Simulation summary

GGA-PBEsol run on Mg2LaPd2 in I4/mmm, (100) surface plane, 6.2 Å slab finished: surface energy = 1.08 J/m2
HSE06 hybrid DFT run on Ta7Mo in R-3m, (11-20) surface plane, 6.9 Å slab (remark: doubtful: it includes the strain energy of another functional's geometry) finished: surface energy = 2.73 J/m2
r2SCAN meta-GGA run on Ti5Ni3 in P4/mmm, (110) surface plane, 8.4 Å slab finished: surface energy = 1.95 J/m2
SOGGA run on FeCo2 in C2/m, (001) surface plane, 4.0 Å slab (remark: doubtful: it includes the strain energy of another functional's geometry) finished: surface energy = 2.73 J/m2
GGA-PBEsol run on PdPS in P213, (001) surface plane, 14.5 Å slab finished: surface energy = 0.53 J/m2
HSE06 hybrid DFT run on MgZn2S2Te in Imm2, (100) surface plane, 8.0 Å slab finished: surface energy = 0.30 J/m2
DFT-LDA run on Zr8Au in I4/mmm, (100) surface, 4.8 Å film (remark: doubtful: it includes the strain energy of another functional's geometry) finished: surface energy = 2.16 J/m2
r2SCAN meta-GGA run on HfPdSb in Pnma, (010) surface plane, 4.4 Å slab finished: surface energy = 0.91 J/m2
GGA-PBEsol run on SrReO3 in C2/m, (100) surface, 12.3 Å film finished: surface energy = 0.47 J/m2
HSE06 hybrid DFT run on MgSc2Hf in R-3m, (10-10) surface plane, 3.7 Å slab (remark: doubtful: it includes the strain energy of another functional's geometry) finished: surface energy = 1.27 J/m2
MACE-MPA-0 (machine-learned potential) run on HfZrGa2 in I41md, (110) surface, 5.4 Å film finished: surface energy = 1.47 J/m2
r²SCAN+SOC run on BaSrZn2SiSn in P3m1, (11-20) surface plane, 4.4 Å slab (remark: doubtful: it includes the strain energy of another functional's geometry) finished: surface energy = 0.74 J/m2
PET-OMat-S (machine-learned potential) run on Ir2MnTe6 in C2/m, (010) surface, 4.0 Å film finished: surface energy = 0.56 J/m2
r²SCAN+rVV10 run on WNi2Cu in P4/mmm, (110) surface, 7.5 Å film (remark: doubtful: it includes the strain energy of another functional's geometry) finished: surface energy = 2.97 J/m2
HISS run on BaAg2Te2 in Pnma, (010) surface, 9.2 Å film (remark: doubtful: it includes the strain energy of another functional's geometry) finished: surface energy = 0.41 J/m2
r²SCAN+SOC run on BaRh2Zn in R-3m, (11-20) surface plane, 6.6 Å slab finished: surface energy = 1.13 J/m2
DFT-LDA run on PtAg5 in P-62m, (10-10) surface, 4.3 Å film (remark: doubtful: it includes the strain energy of another functional's geometry) finished: surface energy = 1.53 J/m2
CHGNet 0.3.0 (machine-learned potential) run on Cu2O3 in Fdd2, (110) surface plane, 14.9 Å slab finished: surface energy = 0.71 J/m2
HSE06 hybrid DFT run on YBiO4 in C2/c, (010) surface plane, 11.0 Å slab finished: surface energy = 1.21 J/m2
PET-OMat-S (machine-learned potential) run on HfNiAl in P-62m, (10-10) surface plane, 11.8 Å slab finished: surface energy = 2.08 J/m2
r²SCAN+SOC run on Zr6IrCu5 in Cmmm, (010) surface plane, 6.8 Å slab (remark: doubtful: it includes the strain energy of another functional's geometry) finished: surface energy = 1.80 J/m2
vdW-DF2 run on PdAgZn2 in P4/mmm, (110) surface, 4.0 Å film (remark: doubtful: it includes the strain energy of another functional's geometry) finished: surface energy = 0.71 J/m2
DFT-LDA run on YAlN2 in Pna21, (010) surface, 3.5 Å film (remark: doubtful: it includes the strain energy of another functional's geometry) finished: surface energy = 1.48 J/m2
WC run on Ca2Pd6Sn in P-3m1, (0001) surface plane, 11.9 Å slab (remark: doubtful: it includes the strain energy of another functional's geometry) finished: surface energy = 1.08 J/m2